Calculated properties

We ran DFT-r2SCAN on WO3 (Cmcm) (-3% uniaxial strain along [100], other dimensions held) (remark: doubtful) and found that its direction-averaged hole mass m_h (harmonic mean) is 1.556 m0.
When O6 Si2 Ti1 (C2, #5) is calculated with DFT-HSE06, the theoretical minimum vertical band gap is 6.172 eV.
When Ti2Nb3N5 (P-6m2) (+0.8% biaxial strain in the (0001) plane) is calculated with MACE-MPA-0 (machine-learned potential), the E(ε) − E(0) is 2.948 meV/atom and the average in-plane stress (tensile positive) is 5.560 GPa.
When Ge1 Si1 Ti1 Zr1 (Pmmm, #47) is calculated with DFT-PBEsol, the DOS near E_F (about ±0.2 eV) is 0.525 states/eV per atom and the average band velocity magnitude at E_F is 3.998 10⁵ m/s.
We ran DFT-PBEsol on cubic SrHfO3 (Pm-3m, #221) and found that its electron effective mass m* is 0.48 m0.
When Ga3 Ta1 (I4/mmm, #139) is calculated with DFT (LDA), the DOS near E_F (about ±0.2 eV) is 0.179 states/eV per atom.
When Sn2S3Se (Cm) (at 1.5 GPa) is calculated with DFT (LDA), the volume per atom is 21.5 Å^3/atom.
When a 2D sheet of Ta1 Te4 W1 (+1.5% biaxial strain in its plane) is calculated with DFT-r2SCAN, the DOS near E_F (about ±0.2 eV) is 0.577 states/eV per atom.